Calculated properties

GGA-PBEsol run on BaSrAlNbO6 in F-43m finished: elastic Debye temperature θD = 609.6 K
HSE run on cobalt phosphosulfide in Pmn21 finished: polycrystalline transverse sound velocity = 5.047 km s⁻¹, elastic Debye temperature θD = 697.9 K
r²SCAN run on RbAuS2 in P4/mbm finished: me* = 0.66 m0
AM05 run on Ba2CrSbSO5 in I4mm finished: highest spin moment of any atom = 2.822 μ_B
MACE-MPA-0 (machine-learned potential) run on TiZr3Ga2 in Fmm2 (remark: without LO-TO splitting) finished: highest optical phonon frequency at Γ = 171 cm^-1
r²SCAN run on YAgZrS4 in Imma finished: hole effective mass mh* harmonically averaged over directions = 0.445 m0
r²SCAN run on NaSr2Nb3O10 in P4/mmm finished: me* = 0.44 m0
SevenNet-l3i5 (machine-learned potential) run on Pb2SnSSe2 in Imm2 (remark: without LO-TO splitting) finished: highest optical phonon frequency at Γ = 173 cm^-1
HSE run on V5WN6 in P-62m (remark: doubtful: it includes the strain energy of another functional's geometry) finished: formation energy = -1.21 eV/atom
PET-OMat-S+D3(BJ) (machine-learned potential) run on Ba3PtO4 in I4/mmm, +1% equibiaxial strain in (001) finished: average volume per atom = 18.7 Å^3/atom
HISS run on AgBGeO4 in I-4 finished: theoretical band gap Eg = 4.55 eV
rMS-RPBEl run on MgZn7S7Se in P3m1 (remark: doubtful: it includes the strain energy of another functional's geometry) finished: formation energy = -0.75 eV/atom
MACE-MPA-0+D3(BJ) (machine-learned potential) run on AlGa3GeAs2Se in Cm finished: average volume per atom = 23.2 Å^3/atom
r²SCAN run on Ba2Zn4Al2SiGe in Amm2, uniaxial [001] strain of -0.75% finished: d_max from Ge to its first coordination shell = 2.693 Å, mean ε_trans = 0.262 %
GGA-PBEsol run on YMg2Si2 in C2/m finished: average volume per atom = 19.7 Å^3/atom
GGA-PBEsol run on In4NSb3 in Pmm2 finished: average volume per atom = 28.6 Å^3/atom